FeAlF$_{5}$(100) surface (Immm), slab thickness = 7.2 Å by PBEsol → EA 4.44 eV
CuInTe$_{2}$(110) surface (I$\bar{4}$2d), slab thickness = 4.5 Å by PBEsol → EA 3.97 eV
CsI (Fm-3m), (110) surface, 8.1 Å film by HSE06@PBE → EA 1.47 eV; vs expt.: CsI (Pm-3m): electron affinity = 0.1 eV
Pb$_{5}$Se$_{3}$Te$_{2}$(100) surface (C2/m), slab thickness = 19.1 Å by LDA → EA 4.33 eV
Mg3ZnO4 (C2/m), (010) surface, 4.5 Å film by PBEsol → EA 3.65 eV
Cs$_{2}$PtH$_{3}$F$_{3}$(110) surface (Fmm2), slab thickness = 9.3 Å by PBEsol → EA 2.98 eV
SnPtS4, sheet by r²SCAN → EA 4.93 eV
NaBiCl4 (C2/m), sheet, 2 layers by LDA → EA 5.11 eV
wurtzite AlP(11$\bar{2}$0) surface, slab thickness = 7.7 Å by PBE+D3 → EA 3.84 eV
KMgSb (P63mc), (10-10) surface, 4.2 Å film by PBE+D3(BJ) → EA 2.59 eV
Ga2Se3 (P6122), (0001) surface, 16.0 Å film by PBE+D4 → EA 4.79 eV
TiO$_{2}$(001) surface (Pnma), slab thickness = 13.5 Å by r²SCAN → EA 3.88 eV; vs expt.: TiO2 (phase not stated): electron affinity = 4.2 eV (approximate, solar cell photoanode)
TiGe$_{2}$O$_{6}$(001) surface (C2), slab thickness = 11.7 Å by PBE → EA 4.82 eV
GeSiO$_{4}$(110) surface (C222$_{1}$), slab thickness = 5.1 Å by PBE → EA 4.21 eV
Ir2SbAsS2 (P21), (001) surface, 11.8 Å film by PBEsol → EA 4.60 eV
InGaAl2N4 (Cm), (010) surface, 6.4 Å film by HSE06@PBE → EA 3.70 eV
GaAlAs2 (P3m1), (11-20) surface, 4.0 Å film by PBEsol → EA 3.79 eV
6H-PbI$_{2}$, sheet, layer number N = 1 by HSE06@PBE → EA 3.53 eV
NaSnP(11$\bar{2}$0) surface (P6$_{3}$mc), slab thickness = 9.8 Å by PBE0@PBE → EA 3.17 eV
Janus PtSSe (P3m1), sheet, 2 layers by MS2 (remark: doubtful) → EA 5.38 eV
α-cristobalite SiO$_{2}$(001) surface (P4$_{1}$2$_{1}$2), slab thickness = 8.9 Å by HSE06 → EA 4.14 eV; vs expt.: SiO2 (amorphous): electron affinity = 0.9 eV (298 K)
SnGeSSe(11$\bar{2}$0) surface (R3m), slab thickness = 8.0 Å by PBE0@PBE → EA 3.37 eV
ZrTiO$_{4}$(100) surface (Pmma), slab thickness = 3.9 Å by r2SCAN0 → EA 3.18 eV
GaAlN2, (11-20) film, about 8 Å thick, with B for the outermost Ga by r²SCAN → EA 2.97 eV